We ran r2SCAN meta-GGA on Si substituting for Mo at the Σ5 (310)[001] symmetric tilt grain boundary in bcc Mo (1 Si/(0.31 nm² GB), tension ⊥ GB, T = 0 K, fixed lateral cell, 52-site bicrystal, min. width 5.2 Å, GB–GB distance 13 Å, ε vs. clean bicrystal length, tension > 0) (remark: not fully relaxed) and found that its normal stress σ at a strain of 12% is 18.0 GPa.
We ran r2SCAN meta-GGA on the substitutionally Bi-doped Σ5 (310)[001] symmetric tilt GB in fcc Cu (1 Bi/(0.20 nm² GB), tension ⊥ GB, T = 0 K, fixed lateral cell, 40-site bicrystal, min. width 3.6 Å, GB–GB distance 12 Å, ε vs. clean bicrystal length, tension > 0) and found that its normal stress σ at a strain of 0% is -8.5 GPa, its normal stress σ at a strain of 3% is -2.6 GPa, its normal stress σ at a strain of 6% is 2.2 GPa, its normal stress σ at a strain of 9% is 6.0 GPa, its normal stress σ at a strain of 12% is 8.8 GPa and its normal stress σ at a strain of 15% is 10.9 GPa.
When Zr substituting for Ni at the Σ9 (221)[1-10] symmetric tilt grain boundary in CsCl-type NiAl (1 Zr/(0.25 nm² GB), tension ⊥ GB, T = 0 K, fixed lateral cell, 56-site bicrystal, min. width 4.0 Å, GB–GB distance 14 Å, ε vs. clean bicrystal length, tension > 0) is calculated with r2SCAN meta-GGA (remark: a lower structure of the boundary may exist), the normal stress σ at a strain of 15.75% is 11.5 GPa, the normal stress σ at a strain of 16.5% is 11.8 GPa and the normal stress σ at a strain of 18% is 11.5 GPa.
We ran RPBE on Ni substituting for W at the Σ9 (114)[1-10] symmetric tilt grain boundary in bcc W (1 Ni/(0.21 nm² GB), tension ⊥ GB, T = 0 K, fixed lateral cell, 34-site bicrystal, min. width 4.5 Å, GB–GB distance 13 Å, ε vs. clean bicrystal length, tension > 0) and found that its normal stress σ at a strain of 0% is 9.7 GPa, its normal stress σ at a strain of 3% is 17.8 GPa, its normal stress σ at a strain of 6% is 23.9 GPa, its normal stress σ at a strain of 7.5% is 26.0 GPa, its normal stress σ at a strain of 8.25% is 26.5 GPa and its normal stress σ at a strain of 9% is 20.6 GPa.